ScGaAl2Sb4 (P4/mmm)
functional: DFT (r2SCAN)
volume: 24 Å³ per atom

Pb5ZnS5Se (P2, monoclinic)
functional: PET-OMAD-S (machine-learned potential)
volume: 26 Å³ per atom